Simulation summary

| Crystal | Space group | System | Method | Remark | Result | observed |
|---|---|---|---|---|---|---|
| MnCu2Zn6 | C2/m | (100) surface, 10.5 Å film | PBEsol | not the ground state | surface energy σ 1.3 J/m^2 | - |
| In$_2$Au$_5$ (110) surface | C2/c | 9.6 Å film | PBEsol | - | calculated E$_{gap}$ 0.0 eV | - |
| MnSc$_3$Mg$_2$S$_8$ | R$\bar{3}$m | neutral Sc vacancy ($\mathrm{V_{Sc}}$), 28-atom cell | r2SCAN | - | density of states within about 0.4 eV of the Fermi energy 0.238 states/eV per atom; spin polarization around the Fermi energy 66.63 %; total spin moment per cell 5 Bohr magnetons; maximum site-projected spin moment 3.283 Bohr magnetons | - |
| Ga$_2$S$_2$Te | I4$_1$md | C-on-Ga substitution ($\mathrm{C_{Ga}}$), 1 in 16 | WC | - | total spin moment per cell 1 Bohr magnetons; maximum site-projected spin moment 0.153 Bohr magnetons | - |
| trirutile WNbLiO$_6$ | - | neutral antisite W on the Li sublattice ($\mathrm{W_{Li}}$), 36-atom cell, from the pure elements | PET-MAD-S 1.6+D3(BJ) (machine-learned potential) | - | formation energy E$_f$ 2.9 eV | - |
| Ag$_2$SrTe$_2$ (10$\bar{1}$1) surface | P$\bar{3}$m1 | 7.1 Å film | HSE06 | - | surface energy σ 0.2 J/m^2 | - |
| Y3Si | Pnma | (010) surface, 4.5 Å film | LDA | - | electron work function 3.0 eV | - |
| L12 Ni3Sn | Pm-3m | Zn substituting for Sn, 1 in 8 | r2SCAN | - | unit-cell edge length a 3.670 Å; average distance from the impurity site to the 12 nearest atoms 2.547 Å; relative change in volume per atom -1.488 % | - |
| PtSi$_2$ | Pnnm | Sn-on-Pt substitution ($\mathrm{Sn_{Pt}}$), 1 in 8 | OFR2 | - | density of states within about 0.4 eV of the Fermi energy 0.277 states/eV per atom | - |
| Fe (11$\bar{2}$0) surface | P6/mmm | 3.8 Å film | PBEsol+SOC | - | surface energy σ 2.7 J/m^2 | Fe (Im-3m): mean surface energy = 1.95 J/m² (in ultra high vacuum or helium) |
| HgAuRbS$_2$ | P$\bar{1}$ | As-on-S substitution ($\mathrm{As_{S}}$), 1 in 12 | PBEsol | - | unit-cell edge length a 5.729 Å; b-axis lattice constant 6.878 Å; lattice parameter c 7.329 Å; average distance from the impurity site to its closest neighbour 2.402 Å; relative change in volume per atom 0.721 % | - |
| Al$_2$LaSi$_2$ | P$\bar{3}$m1 | neutral antisite Al on the Si sublattice ($\mathrm{Al_{Si}}$), 45-atom cell | r2SCAN | - | average outward displacement of the defect's nearest neighbors 0.029 Å; maximum host-atom displacement 0.036 Å | - |
| Al$_2$Mn$_2$YC | P4/mmm | Ge-on-C substitution ($\mathrm{Ge_{C}}$), 1 in 4 | PBEsol | - | density of states within about 0.4 eV of the Fermi energy 0.543 states/eV per atom; spin polarization around the Fermi energy -11.66 %; total spin moment per cell 6.083 Bohr magnetons; maximum site-projected spin moment 1.370 Bohr magnetons | - |
| VMgO$_3$ (010) surface | Cmcm | 15.2 Å film | HSE06 | - | calculated E$_{gap}$ 3.6 eV | - |
| Pb$_2$MgSSe$_2$ (100) surface | Imm2 | 4.1 Å film | HSE06 | - | calculated lowest direct band-gap energy E$_{dir}$ 2.670 eV | - |
| CuSr$_2$AsO | P2$_1$/m | - | MACE-MPA-0 (machine-learned potential) | - | heat of formation -1.5 eV atom⁻¹ | - |